| compound | symmetry | case | observed | theory | remark | result |
|---|---|---|---|---|---|---|
| CuKF6 | R-3, no. 148 | - | - | PBEsol+U | doubtful | mean electron effective mass 5.54 m_e |
| ordered PtS1.5Te0.5 | P-1, no. 2 | at 2 GPa | - | DFT-PBEsol | - | lattice constant a 5.994 Å; lattice constant b 6.144 Å; lattice constant c 7.348 Å; density 9.035 g/cm³; mean distance to the nearest neighbour 2.422 Å; shortest distance from Pt to its first shell of neighbours 2.376 Å |
| ordered SrZr0.5Ti0.5N2 | P4mm, no. 99 | - | - | LMBJ | doubtful | mean electron effective mass 0.43 m_e |
| RuCr4 | I4/m, no. 87 | (100)-plane biaxial strain: -1% | - | MACE-MPA-0 (machine-learned potential) | - | energy relative to the unstrained cell 2.890 meV/atom; mean in-plane stress, positive in tension -3.798 GPa |
| ZnHg2SeTe2 | P3m1, no. 156 | at 6 GPa | - | DFT-PBEsol | - | volume 27.5 Å³/atom |
| CuNiCo2 | P21/m, no. 11 | -3% strain applied along the [100] axis | - | DFT-PBEsol | - | longest distance from Co to its first shell of neighbours 2.502 Å; mean transverse strain 1.011 % |
| NbO2 | Fm-3m, no. 225 | - | NbO2 (phase not stated): bulk modulus 236 GPa (298 K, adiabatic) | DFT-r2SCAN | doubtful: a missing or small moment may come from starting with too little spin, or none | bulk modulus 286 GPa |
| Co5Ni3Cu2 | Amm2 | - | - | DFT-HSE06 | - | density of states within about 0.2 eV of the Fermi level 0.284 states/eV per atom; spin polarisation near the Fermi level -29.38 %; largest spin moment on one atom 2.175 μB |
| Mo2VSiN2 | P4mm, no. 99 | - | - | DFT-HSE06 | - | theoretical band gap 0.00 eV |
| C4H3N3 | Pc | +4.5% uniaxial strain along [001], other dimensions held | - | r2SCAN+D3(BJ) | - | energy relative to the unstrained cell 3.225 meV/atom; uniaxial stress, positive in tension 1.964 GPa |
| Zn2BeCdS4 | I-42m, no. 121 | - | - | PET-OMat-S (machine-learned potential) | without LO-TO splitting | highest zone-center phonon frequency 509 cm-1 |
| BI3 | P63/m, no. 176 | at 8 GPa | - | rev-vdW-DF2 | - | elastic constant C33 76.71 GPa; elastic constant C44 17.43 GPa; Poisson's ratio (Hill average) 0.278 |